DFT results

At the OFR2 level, Mg$_2$Pd$_3$Sn$_2$ intermetallic (space group R3m, No. 160) shows a volume of 18.1 Å³ per atom.
According to HSE06, SrLiSb (space group P-6m2) has a lowest optical phonon at the zone centre (negative if imaginary) of 89.06 cm⁻¹.
According to OFR2, TiRuZnSn intermetallic (space group I$\bar{4}$m2, No. 119) has a volume of 15.7 Å³ per atom.
According to HSE06, MgZrZnSn intermetallic (space group Pmmm, No. 47) (remark: doubtful: it includes the strain energy of another functional's geometry) has a formation energy of -0.35 eV per atom.
At the WC level, Mg$_2$NiGa$_3$ intermetallic (space group Pmm2, No. 25) (remark: doubtful: it includes the strain energy of another functional's geometry) shows a formation energy of -0.20 eV per atom.
According to PBEsol, periclase (magnesium oxide) (+3% shear strain between [001] and [110]) has a lowest optical phonon at the zone centre (negative if imaginary) of 385.9 cm⁻¹.
At the r2SCAN level, HgMg$_6$S$_6$Se (space group R3m, No. 160) shows a volume of 23.6 Å³ per atom.
At the MACE-MPA-0 (machine-learned potential) level, strontium palladium ruthenium germanide (SrPdRuGe$_2$) (space group I$\bar{4}$m2, No. 119) (remark: without LO-TO splitting) shows a highest zone-center phonon of 218 cm⁻¹.
According to HSE06, rubidium silver selenide (RbAgSe) (space group P6$_3$/mmc, No. 194) has a volume of 30.4 Å³ per atom.
According to r²SCANh, zinc thallium selenide (ZnTl$_2$Se$_4$) (space group I$\bar{4}$, No. 82) (on the lattice of ZnIn2Se4) has a calculated band gap of 1.06 eV.
At the RPA@r²SCAN level, Se$_2$Cl (space group C2/m, No. 12) shows a formation energy of -0.09 eV per atom.
At the SCAN level, TiSiC$_2$ (space group P$\bar{4}$m2, No. 115) (+1.6% uniaxial strain along [100]) shows an energy relative to the unstrained cell of 2.663 meV/atom and a uniaxial stress, positive in tension of 4.759 GPa.
At the HSE06 level, magnesium zirconium oxide (Mg$_2$ZrO$_4$) (space group C2/m, No. 12) shows a density of 3.763 g/cm³, a mean distance to the nearest neighbour of 1.982 Å, a lattice constant a of 10.95 Å, a lattice constant b of 3.328 Å, a lattice constant c of 5.141 Å and a β of the conventional cell of 106.2 °.
At the LDA level, InGaAl4N4P2 (space group Cm) (remark: doubtful: it includes the strain energy of another functional's geometry) shows an energy of mixing from InAl2N2P and GaAl2N2P in the P3m1 structure of -1.847 meV/atom.
According to DSH, VNO$_2$F$_6$ (space group Cmmm, No. 65) (at 4 GPa) has a calculated smallest direct gap of 7.832 eV.
According to r2SCAN, ordered CuAlSe$_{0.5}$S$_{0.5}$Te (space group C2, No. 5) has a density of 4.832 g/cm³, a mean distance to the nearest neighbour of 2.391 Å, a lattice constant a of 12.69 Å, a lattice constant b of 5.762 Å, a lattice constant c of 5.757 Å and a β of the conventional cell of 116.7 °.